Compound; Symmetry; Theory; Mean atomic volume [Å^3/atom]
orthorhombic ordered Sr0.5Ca0.5AgCuSi2; #21; PET-OMAD-S (machine-learned potential); 17.7